Simulation summary

1. amorphous In-Ga-Zn-O (In:Ga:Zn = 2:1:3), O atom (bonded to 1 In and 2 Zn; 3.29 Å from the defect) at interstitial H (charge -1; as a hydroxyl; nearest metals Zn at 2.5 Å, Ga at 2.7 Å, Zn at 2.7 Å, In at 2.9 Å and In at 2.9 Å): LAK on r2SCAN geometries (remark: such values missed their lab check; a learned potential made the glass; it may ionize in a larger cell; metals trap two of the electrons, and in HSE06 such forms are almost never as stable as charge +1; includes a lasting rearrangement of the glass) ¹⁷O quadrupole coupling C_Q (eQV_zz/h) 3.10 MHz
2. low-density amorphous structure of InGaZnO$_{4}$ at 5.24 grams per cubic centimetre, O atom (bonded to 2 In and 2 Zn; 2.73 Å from the defect) at an O vacancy holding one H (charge -1; as H on metal; the missing O was bonded to 1 In, 1 Ga and 1 Zn; nearest metals Ga at 1.5 Å, Zn at 1.7 Å, In at 2.3 Å, Zn at 3.0 Å and Zn at 3.3 Å): LAK on r2SCAN geometries (remark: such values missed their lab check; a learned potential made the glass; it may ionize in a larger cell; metals trap two of the electrons, and in HSE06 such forms are almost never as stable as charge +1; the sign means little, as η is near 1) ¹⁷O quadrupole coupling C_Q (eQV_zz/h) -1.89 MHz
3. amorphous In-Ga-Zn oxide (In:Ga:Zn = 3:2:1), O atom (bonded to 1 In and 2 Ga; 2.74 Å from the defect) at an O vacancy holding one H (charge +1; as H on metal; the missing O was bonded to 2 In and 2 Ga; nearest metals Ga at 1.8 Å, Ga at 2.1 Å, In at 2.5 Å, In at 2.6 Å and In at 3.6 Å): r²SCAN (remark: such values missed their lab check; a learned potential made the glass) ¹⁷O quadrupole coupling C_Q (eQV_zz/h) 5.08 MHz, EFG asymmetry parameter η 0.34
4. amorphous GaZnO_x (Ga/Zn = 2/1), O atom (bonded to 3 Ga; 2.57 Å from the defect) at an O vacancy with one H 3.6 Å away (charge -1; as H on metal; the missing O was bonded to 2 Ga and 1 Zn; the metals nearest to the vacant site are Ga at 1.5 Å, Ga at 1.6 Å, Zn at 2.1 Å, Ga at 3.2 Å and Ga at 3.2 Å): LAK on r2SCAN geometries (remark: such values missed their lab check; a learned potential made the glass; metals trap two of the electrons; includes a lasting rearrangement of the glass) ¹⁷O quadrupole coupling C_Q (eQV_zz/h) 4.81 MHz
5. amorphous In-Ga-Zn-O (In:Ga:Zn = 1:1:4), O atom (bonded to 2 In, 1 Ga and 1 Zn; 3.54 Å from the defect) at an O vacancy with one H 4.2 Å away (charge -1; as H on metal; the missing O was bonded to 1 In and 3 Zn; the metals nearest to the vacant site are Ga at 1.5 Å, In at 1.8 Å, Zn at 2.5 Å, Zn at 2.6 Å and Zn at 3.3 Å): HSE06 on r2SCAN geometries (remark: such values missed their lab check; a learned potential made the glass; metals trap two of the electrons, and in HSE06 such forms are almost never as stable as charge +1) ¹⁷O quadrupole coupling C_Q (eQV_zz/h) 2.86 MHz
6. amorphous In-Ga-Zn-O (In:Ga:Zn = 1:3:6), O atom (bonded to 3 Ga at 1.86 to 1.89 Å), defect-free, melt-quenched sample 7: LAK on r2SCAN geometries (remark: such values missed their lab check; a learned potential made the glass) ¹⁷O quadrupole coupling C_Q (eQV_zz/h) 5.15 MHz
7. amorphous GaZnO_x (Ga/Zn = 5/1), O atom (bonded to 2 Ga and 1 Zn; 3.04 Å from the defect) (the lower in coupling of 2 such) at an O vacancy with one H 2.9 Å away (charge -1; as H on metal; the missing O was bonded to 3 Ga; the metals nearest to the vacant site are Ga at 1.5 Å, Ga at 1.6 Å, Ga at 2.1 Å, Ga at 3.1 Å and Ga at 3.5 Å): HSE06 on r2SCAN geometries (remark: such values missed their lab check; a learned potential made the glass; metals trap two of the electrons) ¹⁷O quadrupole coupling C_Q (eQV_zz/h) 5.72 MHz
8. amorphous In-Ga-Zn-O (In:Ga:Zn = 1:4:1), O atom (bonded to 3 Ga; 2.89 Å from the defect) at an O vacancy (charge +2; the missing O was bonded to 1 In, 2 Ga and 1 Zn; nearest metals Ga at 1.9 Å, Zn at 2.2 Å, In at 2.3 Å, Ga at 2.4 Å and Ga at 3.5 Å): r²SCAN (remark: such values missed their lab check; a learned potential made the glass; includes a lasting rearrangement of the glass) ¹⁷O quadrupole coupling C_Q (eQV_zz/h) 5.64 MHz, EFG asymmetry parameter η 0.33
9. amorphous InGaO_x (In/Ga = 1/1), O atom (bonded to 3 Ga; 2.45 Å from the defect) at an O vacancy with one H 2.1 Å away (charge -1; as H on metal; the missing O was bonded to 1 In and 2 Ga; the metals nearest to the vacant site are Ga at 1.4 Å, In at 1.7 Å, Ga at 2.5 Å, Ga at 3.4 Å and Ga at 3.4 Å): LAK on r2SCAN geometries (remark: such values missed their lab check; a learned potential made the glass; the structure isn't a minimum in HSE06; metals trap two of the electrons, and in HSE06 such forms are almost never as stable as charge +1) ¹⁷O quadrupole coupling C_Q (eQV_zz/h) 4.98 MHz
10. amorphous InZnO_x (In/Zn = 2/1), O atom (bonded to 1 In and 3 Zn at 1.93 to 2.15 Å), defect-free, melt-quenched sample 3: LAK on r2SCAN geometries (remark: such values missed their lab check; a learned potential made the glass) ¹⁷O quadrupole coupling C_Q (eQV_zz/h) -1.44 MHz
11. am-In$_{2}$O$_{3}$, O atom (bonded to 4 In; 3.01 Å from the defect) at an O vacancy (charge 0; the missing O was bonded to 4 In; nearest metals In at 1.7 Å, In at 2.2 Å, In at 2.3 Å, In at 2.6 Å and In at 3.8 Å): LAK on r2SCAN geometries (remark: such values missed their lab check; a learned potential made the glass; it may ionize in a larger cell; includes a lasting rearrangement of the glass) ¹⁷O quadrupole coupling C_Q (eQV_zz/h) 2.08 MHz
12. amorphous InGaO_x (In/Ga = 1/2), O atom (bonded to 1 In and 2 Ga; 3.31 Å from the defect) at an O vacancy (charge +2; the missing O was bonded to 1 In and 2 Ga; nearest metals In at 2.1 Å, Ga at 2.2 Å, Ga at 2.4 Å, Ga at 3.0 Å and Ga at 3.7 Å): r²SCAN (remark: such values missed their lab check; a learned potential made the glass; includes a lasting rearrangement of the glass) ¹⁷O quadrupole coupling C_Q (eQV_zz/h) 4.62 MHz, EFG asymmetry parameter η 0.39
13. amorphous InGaO_x (In/Ga = 1/5), O atom (bonded to 2 Ga at 1.77 to 1.79 Å), defect-free, melt-quenched sample 4: LAK on r2SCAN geometries (remark: such values missed their lab check; a learned potential made the glass) ¹⁷O quadrupole coupling C_Q (eQV_zz/h) 4.80 MHz
14. amorphous In-Ga-Zn-O (In:Ga:Zn = 2:3:1), O atom (bonded to 1 In and 3 Ga; 3.94 Å from the defect) at interstitial H (charge -1; as H on metal; nearest metals Zn at 1.7 Å, Ga at 2.0 Å, In at 2.2 Å, In at 2.3 Å and Zn at 2.9 Å): HSE06 on r2SCAN geometries (remark: such values missed their lab check; a learned potential made the glass; usually not the lowest form at this charge) ¹⁷O quadrupole coupling C_Q (eQV_zz/h) 2.68 MHz
15. amorphous InGaO_x (In/Ga = 3/1), O atom (bonded to 3 In and 1 Ga at 1.85 to 2.36 Å), defect-free, melt-quenched sample 8: r2SCAN with semicore states (remark: such values missed their lab check; a learned potential made the glass) ¹⁷O quadrupole coupling C_Q (eQV_zz/h) -2.63 MHz
16. amorphous InZnO_x (In/Zn = 5/1), O atom (bonded to 3 In; 3.13 Å from the defect) at an O vacancy holding one H (charge -1; as H on metal; the missing O was bonded to 3 In; nearest metals In at 1.9 Å, In at 2.0 Å, In at 3.4 Å, In at 3.5 Å and Zn at 3.5 Å): LAK on r2SCAN geometries (remark: such values missed their lab check; a learned potential made the glass; it may ionize in a larger cell; metals trap two of the electrons, and in HSE06 such forms are almost never as stable as charge +1) ¹⁷O quadrupole coupling C_Q (eQV_zz/h) 4.71 MHz
17. amorphous In-Ga-Zn-O (In:Ga:Zn = 3:1:1), O atom (bonded to 2 In and 1 Zn; 2.96 Å from the defect) at an O vacancy holding one H (charge +1; as H on metal; the missing O was bonded to 3 In and 1 Zn; nearest metals In at 2.1 Å, In at 2.2 Å, Zn at 2.6 Å, In at 2.7 Å and Zn at 2.9 Å): HSE06 on r2SCAN geometries (remark: such values missed their lab check; a learned potential made the glass) ¹⁷O quadrupole coupling C_Q (eQV_zz/h) 4.67 MHz
18. amorphous In-Ga-Zn-O (In:Ga:Zn = 10:1:1), O atom (bonded to 3 In; to 4 In without the defect; 2.38 Å from the defect) at an O vacancy (charge +2; the missing O was bonded to 4 In; nearest metals In at 2.1 Å, In at 2.2 Å, In at 2.5 Å, In at 2.6 Å and Zn at 3.4 Å): LAK on r2SCAN geometries (remark: such values missed their lab check; a learned potential made the glass) ¹⁷O quadrupole coupling C_Q (eQV_zz/h) 4.66 MHz
19. amorphous In-Ga-Zn-O (In:Ga:Zn = 5:1:6), O atom (bonded to 3 In and 1 Zn; 2.91 Å from the defect) at an O vacancy holding two H (charge 0; as two H on metals; the missing O was bonded to 1 In and 2 Zn; nearest metals Zn at 1.9 Å, In at 2.1 Å, Zn at 2.1 Å, Zn at 2.8 Å and Zn at 3.0 Å): LAK on r2SCAN geometries (remark: such values missed their lab check; a learned potential made the glass; includes a lasting rearrangement of the glass) ¹⁷O quadrupole coupling C_Q (eQV_zz/h) 1.30 MHz
20. amorphous InZnO_x (In/Zn = 1/1), O atom (bonded to 4 In; 3.80 Å from the defect) at interstitial H (charge +1; as a hydroxyl; nearest metals Zn at 2.5 Å, Zn at 2.5 Å, In at 2.7 Å, In at 3.0 Å and In at 3.0 Å): HSE06 on r2SCAN geometries (remark: such values missed their lab check; a learned potential made the glass) ¹⁷O quadrupole coupling C_Q (eQV_zz/h) -3.68 MHz
21. amorphous GaZnO_x (Ga/Zn = 1/2), O atom (bonded to 4 Zn at 1.95 to 2.03 Å), defect-free, melt-quenched sample 6: r2SCAN with semicore states (remark: such values missed their lab check; a learned potential made the glass) ¹⁷O quadrupole coupling C_Q (eQV_zz/h) -1.51 MHz
22. amorphous In-Ga-Zn-O (In:Ga:Zn = 2:1:2), O atom (bonded to 3 In and 1 Ga; 2.81 Å from the defect) at an O vacancy (charge 0; the missing O was bonded to 2 In, 1 Ga and 1 Zn; nearest metals Zn at 1.5 Å, Ga at 1.6 Å, In at 2.7 Å, In at 2.7 Å and Zn at 3.2 Å): HSE06 on r2SCAN geometries (remark: such values missed their lab check; a learned potential made the glass) ¹⁷O quadrupole coupling C_Q (eQV_zz/h) -1.15 MHz
23. amorphous InZnO_x (In/Zn = 1/3), O atom (bonded to 1 In and 3 Zn at 1.85 to 2.13 Å), defect-free, melt-quenched sample 6: r2SCAN with semicore states (remark: such values missed their lab check; a learned potential made the glass) ¹⁷O quadrupole coupling C_Q (eQV_zz/h) 2.76 MHz
24. amorphous InZnO_x (In/Zn = 1/2), O atom (bonded to 1 In and 3 Zn at 1.95 to 2.16 Å), defect-free, melt-quenched sample 5: LAK on r2SCAN geometries (remark: such values missed their lab check; a learned potential made the glass) ¹⁷O quadrupole coupling C_Q (eQV_zz/h) 2.76 MHz
25. amorphous GaZnO_x (Ga/Zn = 1/5), O atom (bonded to 4 Zn; 3.07 Å from the defect) (the lower in coupling of 2 such) at interstitial H (charge -1; as H on metal; nearest metals Zn at 1.6 Å, Zn at 1.7 Å, Zn at 2.8 Å, Zn at 3.1 Å and Zn at 3.2 Å): LAK on r2SCAN geometries (remark: such values missed their lab check; a learned potential made the glass; usually not the lowest form at this charge; includes a lasting rearrangement of the glass) ¹⁷O quadrupole coupling C_Q (eQV_zz/h) -1.62 MHz
26. amorphous InGaO_x (In/Ga = 2/1), O atom (bonded to 1 In and 2 Ga at 1.83 to 2.21 Å), defect-free, melt-quenched sample 4: r2SCAN with semicore states (remark: such values missed their lab check; a learned potential made the glass) ¹⁷O quadrupole coupling C_Q (eQV_zz/h) 4.94 MHz
27. amorphous In-Ga-Zn-O (In:Ga:Zn = 1:2:1), O atom (bonded to 2 Ga and 1 Zn; 3.07 Å from the defect) at an O vacancy (charge 0; the missing O was bonded to 1 In and 2 Ga; nearest metals Ga at 1.6 Å, In at 1.9 Å, Ga at 2.4 Å, Zn at 2.8 Å and In at 3.6 Å): HSE06 on r2SCAN geometries (remark: such values missed their lab check; a learned potential made the glass) ¹⁷O quadrupole coupling C_Q (eQV_zz/h) 4.55 MHz
28. amorphous GaZnO_x (Ga/Zn = 1/1), O atom (bonded to 1 Ga and 3 Zn at 1.90 to 2.22 Å), defect-free, melt-quenched sample 6: r2SCAN with semicore states (remark: such values missed their lab check; a learned potential made the glass) ¹⁷O quadrupole coupling C_Q (eQV_zz/h) -2.22 MHz
29. amorphous InZnO_x (In/Zn = 1/5), O atom (bonded to 1 In and 3 Zn at 1.89 to 2.23 Å), defect-free, melt-quenched sample 6: LAK on r2SCAN geometries (remark: such values missed their lab check; a learned potential made the glass) ¹⁷O quadrupole coupling C_Q (eQV_zz/h) 4.76 MHz